r2SCAN+rVV10 gives a shorted capacitor of polar (Pca21) Hf0.5Zr0.5O2 (001) between C-ended TiC(111) electrodes (8 cation planes thick, ordered alloy, rock-salt TiC strained to fit the film, single domain, polarization counted from cubic fluorite, at the interface that the polarization points away from) (remark: not checked against measurements; an electrode reconstructed; an interface reacted) a Hf(film)–C(electrode) contacts per unit interface area of 12.6 per nm², a shortest contact distance between film Hf and electrode C atoms of 2.28 angstrom, a mean contact distance d(Hf_film–C_electrode) of 2.59 angstrom, a Zr(film)–C(electrode) contacts per unit interface area of 13.9 per nm², a shortest contact distance between film Zr and electrode C atoms of 2.33 angstrom and a mean contact distance d(Zr_film–C_electrode) of 2.67 angstrom.